r2SCAN+D3(BJ) run on Sc3Cd2InO8 (Cm, monoclinic) finished: low-frequency dielectric constant = 15
PBEsol run on (100)-oriented BaZn2Al5 surface (Immm, orthorhombic), 10.6 Å thick layer finished: E_vac − E_F = 3.7 eV